gaseous Mo(NH2)4 (name: tetraamidomolybdenum) was studied in binary-encounter-Bethe (BEB) theory on Hartree-Fock orbitals with an ωB97M-V threshold (remark: not checked against measurements; Hartree-Fock's electronic state may differ from DFT's), where its total electron-impact ionization cross section at 50 eV equals 15.7 Å², its total electron-impact ionization cross section at 70 eV equals 16.6 Å², its total electron-impact ionization cross section at 100 eV equals 16.2 Å², its total electron-impact ionization cross section at 200 eV equals 13.0 Å², its total electron-impact ionization cross section at 500 eV equals 7.73 Å² and its total electron-impact ionization cross section at 1000 eV equals 4.71 Å².